Simulation summary

| crystal | symmetry | case | theory | remark | electronic density of states near the Fermi level (within about 0.4 eV) [states/eV per atom] |
|---|---|---|---|---|---|
| GeGa2Sb2Te7 | P3m1 | neutral Te vacancy (site 1 of 7), 36-atom cell | r2SCAN | doubtful: the average over energy may be far from the value at the Fermi level itself, and can even change the other way | 0.297 |